Q: What does r2SCAN+U fit to orders, Monte Carlo give for BaCo₂(PO₄)₂ (P3̄)?
A: The T_N from exchange constants fitted to spin-configuration energies is 2 K.
When BaCo2(PO4)2 (trigonal BaMg2(AsO4)2 type, R-3) is measured, the Néel temperature is 7 K (polycrystal, collinear antiferromagnetic structure, k = [1/2,0,kz], coexisting with helical one).

Q: What does r2SCAN+U+rVV10 fit to orders, Monte Carlo give for perovskite KVF₃?
A: The T_N from exchange constants fitted to spin-configuration energies is 109 K.
In experiments on KVF3 (Pm-3m), the Néel temperature is 120 K (perovskite).